HSE06 gives Ba6SrZr(BO3)6 (R-3) a calculated minimum vertical gap between the valence and conduction bands of 5.96 eV.
r2SCAN gives MnAl2 (Immm) an atomic volume of 13.9 Å3/atom.
HSE06 predicts that Ga2Al2GeO8 (C2/m) has a calculated energy band gap of 4.92 eV.
r2SCAN gives ZnTi$_{6}$N$_{4}$ (P-3m1, trigonal) an atomic volume of 11.5 Å3/atom.
the study of a defect in HSE06 (in r2SCAN's lattice) gives Nb on Te's site in Bi2W3O10(TeO3)2 (C2/c) a donor level below the CBM (HSE06) of 1.04 eV, a defect acceptor charge transition level (CTL) relative to E$_{V}$ from the HSE06 hybrid functional of 3.43 eV and an ionisation energy of the defect's deepest level with respect to the nearer band edge (HSE06) of 1.04 eV.
HSE06+D3 gives LiGaGe-type LiBeSb (P6$_{3}$mc, hexagonal) an E$_{form}$ of -0.38 eV atom⁻¹.
the study of adsorption in HSE06+D4 (starting from r2SCAN's structures) gives alpha-Ga$_{4}$GeO$_{8}$(20-1) (slab: large) an energy of adsorption of NH$_{3}$ from the D4-corrected HSE06 hybrid functional of -1.72 eV.
HSE06 predicts that HoPO$_{4}$ (I4$_{1}$/amd, tetragonal) has a density ρ of 6.09 g/cm³ and an energy above the convex hull of competing phases of -175 meV atom⁻¹.
a learned potential, on slabs that it relaxed and DFT didn't gives Tl$_{3}$MnO$_{4}$ (P6$_{3}$, hexagonal) a ⟨γ⟩_Wulff (MLIP-relaxed slabs, not DFT-relaxed) of 0.28 J m-2, a percentage area of the dominant form in the equilibrium habit, from slabs optimised with a machine-learned interatomic potential and not DFT of 59 %, an equilibrium morphology flatness from MLFF-optimised slabs without DFT re-optimisation of 1, an elongation of the Wulff polyhedron based on surface slabs relaxed by a machine-learned force field instead of DFT of 1.76 and a sphericity Ψ of the Wulff construction from slabs optimized with a machine-learned interatomic potential and not with DFT of 0.89.
r2SCAN+rVV10 gives pyrochlore In$_{2}$Ge$_{2}$O$_{7}$ a bulk modulus B of 234 GPa.
HSE06 gives Sr$_{3}$Ga$_{2}$O$_{6}$ (P2$_{1}$/c, monoclinic) a calculated energy band gap of 4.40 eV.
r2SCAN gives ScCoSi (Pnma) a density ρ of 5.04 g/cm³, an energy above the convex hull of competing phases of -58 meV atom⁻¹, an atomisation energy per atom of 5.26 eV atom⁻¹ and a DOS at the Fermi level of 0.33 per eV per atom.
r2SCAN predicts that Sr3Cu2Sc2O5S2 (I4/mmm) has an ε$_{∞}$ (r2SCAN) of 5.09.
HSE06 gives KSn$_{3}$As$_{3}$ (Pnma, orthorhombic) a calculated energy band gap of 1.32 eV.
r2SCAN+rVV10 gives La$_{3}$PdCl$_{3}$ (I4$_{1}$32, cubic) an E$_{form}$ of -1.84 eV atom⁻¹.
r2SCAN+rVV10 gives CsIr$_{2}$In$_{9}$ (P6/mmm, hexagonal) a shear modulus of 39 GPa and a tensile modulus of 97 GPa.
r2SCAN+rVV10 gives Ta$_{6}$ReAu(210) (Pm-3, cubic) an electron work function of 4.38 eV.
r2SCAN+rVV10 gives La$_{2}$CoC (Immm, orthorhombic) a highest magnetic moment on any atom of 0.45 μ_B, a magnetisation μ$_{0M}$ of 0.00 T, a magnitude of the spin polarization at the Fermi level of 0.00 % and a FM stabilisation energy against the most favourable competing order of -47 meV per magnetic atom.
r2SCAN+rVV10 gives Mo3N2 (R-3m) a density ρ of 9.42 g/cm³, an energy above the convex hull of competing phases of 12 meV atom⁻¹, an atomisation energy per atom of 6.00 eV atom⁻¹ and a DOS at the Fermi level of 0.51 per eV per atom.
r2SCAN gives a silicon interstitial defect (Si$_{i}$) in Ni$_{3}$B (Pnma, orthorhombic) a change in the cell's net magnetic moment due to a single silicon interstitial of 0.00 μ_B.
r2SCAN gives BaPtAu (P-6m2, hexagonal) an E$_{form}$ of -0.75 eV atom⁻¹.
an optimally tuned hybrid (PBE-based) predicts that Sr$_{2}$GeSe$_{4}$ (Ama2, orthorhombic) has a tuned amount of Fock exchange in the short range of 35.3 % and a second central moment of the Wannier function used in the tuning procedure of 2.37 Å².
HSE06+D3 predicts that CdBeS$_{2}$ (Pna2$_{1}$, orthorhombic) has a calculated minimum vertical gap between the valence and conduction bands of 3.74 eV, a calculated fundamental gap including spin–orbit effects of 3.72 eV, a density ρ of 4.20 g/cm³ and an energy above the convex hull of competing phases of 26 meV atom⁻¹.
r2SCAN predicts that K$_{2}$SiTe$_{5}$ (I4/mcm, tetragonal) has an atomic volume of 34.8 Å3/atom.